FeBiI [Pmn21], (100) surface, 5.6 Å film; GGA-PBEsol; mean nearest-neighbor separation: 2.516 angstrom; z_max − z_min of the slab's atomic positions: 3.834 angstrom; smallest interatomic separation: 2.431 angstrom
hexagonal gallium monoselenide [P6_3/mmc, #194], (10-10) surface plane, film 13.0 angstroms in thickness; GGA-PBE; density of electronic states g(E) within roughly 0.2 eV on either side of the Fermi level: 0.357 states/eV per atom
tetragonal Cu2TlSe2 [I4/mmm, #139], S_Se, 10% S doping; GGA-PBEsol; density of electronic states g(E) within roughly 0.4 eV on either side of the Fermi level: 0.461 states/eV per atom
hexagonal dilithium peroxide [P-62m, #189], Cl_O (site 2 of 2), 1 in every 18 substituted; GGA-PBE (remark: doubtful: it includes the strain energy of another functional's geometry); energy of substitution: 1.1 eV
rhombohedral Hg2Zn2Se2TeS [R3m, #160]; r²SCAN+D3(BJ); atomic volume: 26 A^3/atom
copper, Cu_i^×, 27-site supercell; GGA-PBEsol; maximum host-atom displacement: 0.336 angstrom
gold, (111) surface plane, film 4.7 angstroms in thickness; GGA-PBE (remark: doubtful); density of electronic states g(E) within roughly 0.2 eV on either side of the Fermi level: 0.303 states/eV per atom
Ta3TiC4 [Pm-3m]; BLYP (remark: doubtful); density of electronic states g(E) within roughly 0.4 eV on either side of the Fermi level: 0.338 states/eV per atom